First-principles data

## hafnium disilicide (HfSi2) [P6222]
DFT-r2SCAN results
theoretical density: 8.11 g/cc
decomposition energy (negative if stable): 112 meV per atom
cohesive energy: 5.69 eV/atom
density of states at the Fermi level: 0.33 per eV per atom
measured: HfSi2 (orthorhombic, Cmcm): density 8.03 g/cm³ (theoretical (X-ray) density)